Calculations on orthorhombic Mg5In2 (space group Ibam) (r2SCAN cell and atomic positions, with b > a > c) with PBEsol yield a ballistic-limit conductance per cross-sectional area, current crossing the (001) plane of 0.477 ×10¹⁵ S/m², a ballistic-limit conductance per cross-sectional area, current crossing the (100) plane of 0.489 ×10¹⁵ S/m², a ballistic-limit conductance per cross-sectional area, current crossing the (010) plane of 0.534 ×10¹⁵ S/m², a ballistic-limit conductance per cross-sectional area, current crossing the (110) plane of 0.508 ×10¹⁵ S/m², a ballistic-limit conductance per cross-sectional area, current crossing the (101) plane of 0.498 ×10¹⁵ S/m² and a ballistic-limit conductance per cross-sectional area, current crossing the (011) plane of 0.485 ×10¹⁵ S/m². With rev-vdW-DF2, we obtain for pseudomorphic Ag on 1L-WSe2 (remark: the same calculation in r2SCAN+rVV10 missed its lab check on wetting) a formation energy per atom of monolayer 1 relative to the unstrained bulk metal (negative = wetting) of 1.00 eV, a formation energy per atom of monolayer 2 relative to the unstrained bulk metal of 0.23 eV, a formation energy per atom of monolayer 3 relative to the unstrained bulk metal of 0.05 eV, a first-monolayer wetting energy per unit area relative to the bulk metal (negative = wetting) of 1.69 J m⁻² and a cohesive energy per atom of the first monolayer on the substrate, including film–substrate bonding, vs. free atoms (positive = bound) of 1.77 eV.